{"formula": "monoclinic CdMg2Te4Zn", "sg": "Cm", "case": "-1.5% uniaxial strain along [010]", "xc": "DFT-r2SCAN", "strain energy per atom [meV per atom]": 1.018, "axial stress under uniaxial loading (tensile positive) [GPa]": -0.669}
{"formula": "rhombohedral HfMoNb2O6", "sg": "R3", "xc": "MS-PBEl", "N(E) within ~0.2 eV of EF [states/eV per atom]": 0.840, "max. atomic spin moment ms [μ_B]": 0.000}
{"formula": "rhombohedral In2Pt3S2", "sg": "R-3m", "xc": "PET-OMAD-S (machine-learned potential)", "remark": "without LO-TO splitting", "highest optical phonon frequency at Γ [cm^-1]": 375}
{"formula": "BaSrMgAs2", "sg": "Cmc21", "case": "at 0.5 GPa", "xc": "SG4", "volume [A^3/atom]": 29.2}
{"formula": "triclinic HfS4Se4Sn2Ti", "sg": "P1", "xc": "DFT-r2SCAN", "N(E) within ~0.4 eV of EF [states/eV per atom]": 0.185}
{"formula": "hexagonal CdSnSr", "sg": "P63mc", "xc": "PET-OMat-S (machine-learned potential)", "lowest q = 0 optical phonon frequency ν_opt (minus sign if imaginary) [cm^-1]": 69.88}
{"formula": "cubic CdCuPd2", "sg": "Fm-3m", "xc": "r²SCAN+rVV10", "N(E) within ~0.2 eV of EF [states/eV per atom]": 0.213, "average Fermi velocity [10⁵ m/s]": 8.817}
{"formula": "monoclinic Al4IrPd", "sg": "C2/m", "xc": "MS0", "heat of formation [eV atom⁻¹]": -0.73}
{"formula": "trigonal NiRu2", "sg": "P-3m1", "xc": "DFT-r2SCAN", "N(E) within ~0.2 eV of EF [states/eV per atom]": 1.348, "average Fermi velocity [10⁵ m/s]": 3.785, "unscreened plasma energy averaged over polarisation directions [eV]": 7.553, "intraband plasma frequency ωp (E ∥ ab) [eV]": 8.131, "intraband plasma energy for polarisation parallel to the c axis [eV]": 6.241, "direction-averaged ρλ [10⁻¹⁶ Ω m²]": 4.341}
{"formula": "monoclinic AgAuPd2", "sg": "P2/m", "xc": "MS-PBEl", "heat of formation [eV atom⁻¹]": -0.07}
{"formula": "tetragonal CaNNi2Si2", "sg": "I4/mmm", "xc": "DFT-HSE06", "lowest q = 0 optical phonon frequency ν_opt (minus sign if imaginary) [cm^-1]": 147.2}
{"formula": "MnIn", "sg": "Pm-3m", "xc": "optB88-vdW+SOC", "remark": "not the ground state", "theoretical band-gap energy [eV]": 0.00}
{"formula": "tetragonal Br4I2Rb2Te", "sg": "I4/m", "xc": "SOGGA11", "effective mass of electrons [m_e]": 1.02}
{"formula": "černýite (CdCu2S4Sn)", "xc": "DFT-PBEsol", "remark": "without LO-TO splitting", "highest optical phonon frequency at Γ [cm^-1]": 339}
{"formula": "SrAl2HfO6", "sg": "R3", "xc": "HISS", "incompressibility [GPa]": 179}
{"formula": "orthorhombic GeSc3Se2", "sg": "Immm", "xc": "optB88-vdW", "remark": "without LO-TO splitting", "highest optical phonon frequency at Γ [cm^-1]": 249}
{"formula": "tetragonal F5Fr2Zn", "sg": "P4/mmm", "case": "-2% uniaxial strain along [110]", "xc": "DFT-r2SCAN", "lowest q = 0 optical phonon frequency ν_opt (minus sign if imaginary) [cm^-1]": 42.92}
{"formula": "CuZnGe", "sg": "F-43m", "case": "on the lattice of AuZnGe", "xc": "DFT-r2SCAN", "N(E) within ~0.2 eV of EF [states/eV per atom]": 0.354, "average Fermi velocity [10⁵ m/s]": 10.32, "unscreened plasma energy averaged over polarisation directions [eV]": 7.428, "direction-averaged ρλ [10⁻¹⁶ Ω m²]": 9.644}
{"formula": "monoclinic S5TeZn6", "sg": "Cm", "case": "-1% uniaxial strain along [010]", "xc": "Stillinger-Weber (force field)", "strain energy per atom [meV per atom]": 0.774, "axial stress under uniaxial loading (tensile positive) [GPa]": -1.139}
{"formula": "rocksalt CCr", "xc": "revTPSS", "magnetic moment [μB/atom]": 0.83}
{"formula": "YCuTl5", "sg": "P4/mmm", "xc": "SevenNet-l3i5 (machine-learned potential)", "elastic stiffness c44 [GPa]": 8.41, "Poisson's ratio νH in the Hill approximation": 0.413, "longitudinal wave speed cL in a polycrystal [km s⁻¹]": 2.294, "vt (polycrystal) [km s⁻¹]": 0.882, "Debye temperature ΘD from the average sound velocity [K]": 100.3}
{"formula": "WC-type VN", "sg": "P-6m2", "xc": "AM05", "N(E) within ~0.4 eV of EF [states/eV per atom]": 0.236}
{"formula": "tetragonal MoNbSiTi", "sg": "P4mm", "case": "on the lattice of TiNbMoGa", "xc": "DFT-r2SCAN", "N(E) within ~0.2 eV of EF [states/eV per atom]": 0.691, "average Fermi velocity [10⁵ m/s]": 3.323, "unscreened plasma energy averaged over polarisation directions [eV]": 3.941, "intraband plasma frequency ωp (E ∥ ab) [eV]": 4.112, "intraband plasma energy for polarisation parallel to the c axis [eV]": 3.575, "direction-averaged ρλ [10⁻¹⁶ Ω m²]": 12.08}
{"formula": "tetragonal Mg2N4SiSn", "sg": "I-42m", "xc": "DD-RSH-CAM", "theoretical smallest direct gap [eV]": 3.820}
{"formula": "rhombohedral Ba4CaTe5", "sg": "R-3m", "xc": "MACE-MPA-0 (machine-learned potential)", "lowest q = 0 optical phonon frequency ν_opt (minus sign if imaginary) [cm^-1]": 34.38}
{"formula": "triclinic CdSSe2TeZn3", "sg": "P1", "case": "+0.8% uniaxial strain along [001]", "xc": "DFT-PBEsol", "strain energy per atom [meV per atom]": 0.319, "axial stress under uniaxial loading (tensile positive) [GPa]": 0.532}
{"formula": "Rb2ScInBr6", "sg": "R-3", "xc": "DFT-PBEsol", "volume [A^3/atom]": 35.4}
{"formula": "monoclinic CaO4W", "sg": "P2/c", "case": "+0.8% biaxial strain in the (100) plane", "xc": "DFT-HSE06", "theoretical band-gap energy [eV]": 4.95}
{"formula": "orthorhombic Ir3Ru3W2", "sg": "Amm2", "xc": "r²SCAN+SOC", "volume [A^3/atom]": 14.2}
{"formula": "Sr2SCl2", "sg": "R-3m", "xc": "rev-vdW-DF2", "lowest q = 0 optical phonon frequency ν_opt (minus sign if imaginary) [cm^-1]": 69.18, "average lattice thermal conductivity at 300 K [W/m-K]": 3.354, "in-plane (⊥ c) lattice thermal conductivity at 300 K [W/m-K]": 4.543, "κl,avg (300 K, no isotope scattering) [W/m-K]": 3.377}
{"formula": "rhombohedral Cd2SnTe5Zn2", "sg": "R3m", "xc": "GW (G0W0@r²SCAN)", "theoretical band-gap energy [eV]": 1.35}
{"formula": "AgZnSbO4", "sg": "I-4", "xc": "MACE-MPA-0 (machine-learned potential)", "remark": "without LO-TO splitting", "highest optical phonon frequency at Γ [cm^-1]": 693}